Simulation summary

| Formula | Symmetry | Theory | Result |
|---|---|---|---|
| RbHgBiBr₅Cl | P1 | r2SCAN | average bond length from Cl to its 2 closest atoms 2.754 Å |
| RbGaGeBrCl₅ | P1 | PBEsol | average bond length from Cl to its 2 closest atoms 2.524 Å |
| CsZnInBr₂Cl₄ | C2 | HSE06 | average bond length from Cl to its 2 closest atoms 2.505 Å; average bond length from Br to its 2 closest atoms 2.671 Å |
| Ag₄Br₂I₃Cl₃ | Cm | r2SCAN+D3(BJ) | average bond length from Cl to its 2 closest atoms 2.516 Å; average bond length from I to its 2 closest atoms 2.748 Å |
| CoSnCl₅F | P1 | PBEsol | average bond length from Cl to its 2 closest atoms 2.418 Å |
| CoSnCl₄F₂ | P-1 | PBEsol | average bond length from Cl to its 2 closest atoms 2.411 Å |
| CdCl₃ | C2 | PBEsol | average bond length from Cl to its 2 closest atoms 2.407 Å |
| InCdBiBr₄Cl₂ | C2 | HSE06 | average bond length from Cl to its 2 closest atoms 2.703 Å; average bond length from Br to its 2 closest atoms 2.830 Å |